DFT results

Li2InSb (space group Fm-3m) by HSE06 => cell volume per atom 21.1 A^3/atom
Nb4Pb3O13 (space group R3m, no. 160) by r²SCAN => cell volume per atom 15.0 A^3/atom